First-principles data

PBE predicts that the (100) tetragonal Al3NAs2 surface (I-4m2, no. 119) (slab thickness = 9.4 Å) has a surface energy σ of 0.6 J/m^2.

r2SCAN gives cubic ordered Ba0.5Sr0.5Pb3 (Fm-3m, no. 225) an average volume per atom of 32 Å^3/atom.